formula & symmetry & theory & result \\
\hline
Ta3WMo & C2/m & DFT-r2SCAN & absorptive part of the interband relative permittivity at 3 eV 19; absorptive part of the interband relative permittivity at 5 eV 18 \\
BaPd$_{2}$Zn & Pmmn, No. 59 & DFT-r2SCAN & absorptive part of the interband relative permittivity at 3 eV 8.8; absorptive part of the interband relative permittivity at 5 eV 3.8 \\
NiRu$_{4}$Ir & Amm2, No. 38 & DFT-r2SCAN & absorptive part of the interband relative permittivity at 0.5 eV 185; absorptive part of the interband relative permittivity at 0.75 eV 111; absorptive part of the interband relative permittivity at 1 eV 83; absorptive part of the interband relative permittivity at 1.25 eV 61; absorptive part of the interband relative permittivity at 1.5 eV 54; absorptive part of the interband relative permittivity at 2 eV 49 \\
Y$_{3}$AgIn$_{2}$ & P4/mmm, No. 123 & DFT-r2SCAN & absorptive part of the interband relative permittivity at 3 eV 10; absorptive part of the interband relative permittivity at 5 eV 5.3 \\
PdSe$_{2}$ & R$\bar{3}$m, No. 166 & r2SCAN+rVV10 & absorptive part of the interband relative permittivity at 0.5 eV 15; absorptive part of the interband relative permittivity at 0.75 eV 30; absorptive part of the interband relative permittivity at 1 eV 36; absorptive part of the interband relative permittivity at 1.25 eV 37; absorptive part of the interband relative permittivity at 1.5 eV 31; absorptive part of the interband relative permittivity at 2 eV 26 \\
RhPtAs & F-43m & DFT-r2SCAN & absorptive part of the interband relative permittivity at 3 eV 12; absorptive part of the interband relative permittivity at 5 eV 9.7 \\
ScHf2Zn & I4/mmm & DFT-r2SCAN & absorptive part of the interband relative permittivity at 0.5 eV 93; absorptive part of the interband relative permittivity at 0.75 eV 51; absorptive part of the interband relative permittivity at 1 eV 38; absorptive part of the interband relative permittivity at 1.25 eV 32; absorptive part of the interband relative permittivity at 1.5 eV 21; absorptive part of the interband relative permittivity at 2 eV 17 \\
KTl$_{2}$RuBr$_{8}$ & P2/m, No. 10 & r2SCAN+rVV10 & absorptive part of the interband relative permittivity at 3 eV 1.7; absorptive part of the interband relative permittivity at 5 eV 2.3 \\
Hf5Ga & Cmmm & DFT-r2SCAN & absorptive part of the interband relative permittivity at 0.5 eV 70; absorptive part of the interband relative permittivity at 0.75 eV 54; absorptive part of the interband relative permittivity at 1 eV 47; absorptive part of the interband relative permittivity at 1.25 eV 41; absorptive part of the interband relative permittivity at 1.5 eV 31; absorptive part of the interband relative permittivity at 2 eV 20 \\
Th2OsZn & P21/m & DFT-r2SCAN & absorptive part of the interband relative permittivity at 0.5 eV 97; absorptive part of the interband relative permittivity at 0.75 eV 72; absorptive part of the interband relative permittivity at 1 eV 49; absorptive part of the interband relative permittivity at 1.25 eV 35; absorptive part of the interband relative permittivity at 1.5 eV 28; absorptive part of the interband relative permittivity at 2 eV 20 \\
Zr6NbIn5 & Cmmm & DFT-r2SCAN & absorptive part of the interband relative permittivity at 0.5 eV 69; absorptive part of the interband relative permittivity at 0.75 eV 43; absorptive part of the interband relative permittivity at 1 eV 33; absorptive part of the interband relative permittivity at 1.25 eV 28; absorptive part of the interband relative permittivity at 1.5 eV 26; absorptive part of the interband relative permittivity at 2 eV 21 \\
ordered YAu$_{2}$In$_{0.5}$Ga$_{1.5}$ & P$\bar{4}$m2, No. 115 & DFT-r2SCAN & absorptive part of the interband relative permittivity at 3 eV 12; absorptive part of the interband relative permittivity at 5 eV 6.8 \\